monoclinic ZrO2, copper-on-zirconium substitution, charge -2, spin 1/2, about C1 symmetry, nucleus: O with 1 Cu at 2.10 Å and 3 Zr at 2.14 to 2.26 Å, 2.1 Å from the atom with the most spin by PBEsol on HSE06 geometries → isotropic ¹⁷O hyperfine coupling a -41.9 MHz, axial ¹⁷O hyperfine coupling b (A∥ = a + 2b) -15.7 MHz, quadrupole coupling eQVzz/h of ¹⁷O -2.06 MHz, net spin on the atom (in its Voronoi cell) 0.097 electrons
SiF3I adsorbed on Si-terminated CoSi2(111) by optB88-vdW//rev-vdW-DF2 (remark: the same calculation in rev-vdW-DF2 missed its lab check) → adsorption energy (negative if bound) -0.42 eV, formation energy (against HF(g), SiH4(g), HI(g) and H2(g)) -5.02 eV
cleavage of the Si–N bond of the silicon nitride cluster model SiF3-NHSiH3 by HCl in aqueous solution, 1 M pre-complexed etchant, +3 explicit H2O, associative route by LC-ωPBE-D3(BJ)/SMD//B3LYP-D4 (remark: this method missed its lab check; the change with temperature is unreliable; ωB97M-V's Si-N barriers are far below those from measured etch rates) → log10 of the Eyring rate per bond in s⁻¹ (80 °C, 1 mol/L of preassociated etchant) 2.2
rutile TiO2 with 2 Ti replaced by Sc and 1 by W in a supercell of 8 formula units, minimum-energy arrangement among those tried, cell and ions relaxed to zero stress, Imm2, a ≤ b along the undistorted rutile axes by r2SCAN+rVV10 (remark: not checked against measurements; undoped rutile TiO2 comes out much too soft; includes local shifts around the defects) → mean polar displacement of Ti along a 0.014 Å, mean polar displacement of Ti along b 0.014 Å, mean polar displacement of Ti along c 0.000 Å
Sn-doped Ir Σ5 (210)[001] symmetric tilt grain boundary (fcc), on an Ir site at a distance of 1.8 Å from the grain boundary plane, 1 solute atom per 0.83 nm² of boundary by DFT-r2SCAN (remark: this method missed its lab check) → segregation energy from a substitutional site in bulk Ir (negative if bound) -0.74 eV
TiH + F⁻ channel of DEA to gaseous TiHF by B2GP-PLYP-D3(BJ)//ωB97X-D3(BJ) (remark: not checked against measurements) → thermochemical threshold energy at 0 K 3.00 eV
amorphous HfO2 bearing 6.7 OH groups per square nanometer, O atom (in Cl2HHfO; bonded to H and Hf, and to Hf of the surface; accepting an H bond from O) of the adsorbed product of the step O-HfCl3* + H2O → O-HfCl2(OH)* + HCl (earlier: HfCl4 binds at O-H and loses Cl as HCl), coverage 0.84 × 10¹⁴ cm⁻² by r2SCAN ΔSCF on r2SCAN+rVV10 geometries (remark: its lab check passed, but had no case like this; one small patch, and a learned potential made the glass; the product may have lower forms) → core-level O 1s binding energy (from the vacuum level of the adsorbate-free surface, calibrated to one measured line) 536.48 eV, core-level O 1s binding-energy shift (relative to the substrate's own line) 2.13 eV, initial-state part of the O 1s shift (relative to the substrate's own line) 1.14 eV, final-state (screening) part of the O 1s shift (relative to the substrate's own line) 0.99 eV
gaseous AlMe2(OAc), name: (acetato)dimethylaluminium by binary-encounter-Bethe (BEB) theory on Hartree-Fock orbitals with an ωB97M-V threshold (remark: not checked against measurements) → total electron-impact ionization cross section at 10 eV 0.0420 Å², total electron-impact ionization cross section at 12 eV 0.356 Å², total electron-impact ionization cross section at 15 eV 1.35 Å², total electron-impact ionization cross section at 20 eV 4.51 Å², total electron-impact ionization cross section at 30 eV 9.50 Å², total electron-impact ionization cross section at 50 eV 13.9 Å²
gas-phase reaction P(NEtMe)3 → P(NEtMe)2 + NEtMe by ωB97M(2)//PBE0-D3(BJ) (remark: not checked against measurements) → bond dissociation enthalpy at 298 K 293.8 kJ/mol
InGaZnO4 (amorphous), O atom (bonded to 1 In and 3 Zn at 1.98 to 2.21 Å), defect-free quenched configuration #5 by r2SCAN with semicore states (remark: such values missed their lab check; a learned potential made the glass) → quadrupole coupling C_Q of ¹⁷O 4.07 MHz
gaseous MoCpBr, name: bromo(cyclopentadienyl)molybdenum by ωB97M-V//ωB97X-D3(BJ) → change in the cation's energy on relaxing from the neutral's geometry -0.23 eV, change in the anion's energy on relaxing from the neutral's geometry -0.03 eV
hydroxylated α-cristobalite SiO2(101) (single silanols, 4.9 OH/nm²), band of the Si-O stretch of OH bonded to Ga and Si (mixed with the motion of the slab's own bonds; one mode per cell) at the reacting site after the step O-H* + GaMe3 → O-GaMe2* + CH4, in-plane cell area of 1.6 nm² by DFT-PBEsol (remark: such values missed their lab check in r2SCAN+rVV10; the product may have lower forms) → harmonic wavenumber 844 cm-1